{"compound": "Fe3Co2Pd", "space_group": "Cmmm", "system": "keeping the Fe3Co2Ni lattice", "method": "DFT-PBE", "average nearest-neighbour interatomic distance [Å]": 2.419, "average distance from the Pd site to its 14 nearest neighbors [Å]": 2.649}
{"compound": "Ni2FeNbO6", "space_group": "R3", "method": "DFT-r2SCAN", "maximum spin magnetic moment on a single atom [μ_B]": 4.080}
{"compound": "WMo3Te8", "space_group": "Pm", "system": "+1% uniaxial strain along [010]", "method": "PBE+D3(BJ)", "mean atomic volume [A^3/atom]": 24.5}
{"compound": "Eu2CrMnSb4", "space_group": "Imm2", "method": "PET-OMat-S (machine-learned potential)", "G_VRH [GPa]": 28.05, "Hill-averaged Young's modulus [GPa]": 59.64, "Poisson's ratio (Voigt–Reuss–Hill average)": 0.063, "longitudinal sound velocity vl (polycrystalline) [km/s]": 2.914, "transverse wave speed cT in a polycrystalline solid [km/s]": 1.990, "θD from the mean sound velocity [K]": 217.1}